{"formula": "oxygen as an impurity at the Σ = 11 (113) symmetrical tilt boundary about [1-10] in b.c.c. molybdenum", "case": "1.01 solute atoms per nm²", "xc": "DFT (PBEsol)", "remark": "the same calculation in r2SCAN missed its lab check", "most negative segregation energy among the sites, from the most stable site in bulk Mo (negative = attractive) [eV]": -2.40}